First-principles data

| crystal | symmetry | case | theory | unit cell dimension a [angstrom] | b-axis lattice constant [angstrom] | c [angstrom] | theoretical density [g/cm³] | mean nearest-neighbour (NN) spacing [angstrom] | shortest Al–X distance (X in the first shell) [angstrom] |
|---|---|---|---|---|---|---|---|---|---|
| orthorhombic SrAl2HfO6 | #44 | (100) biaxial strain, ε = +2% | PBE | 5.316 | 7.659 | 5.355 | 6.337 | 1.982 | 1.872 |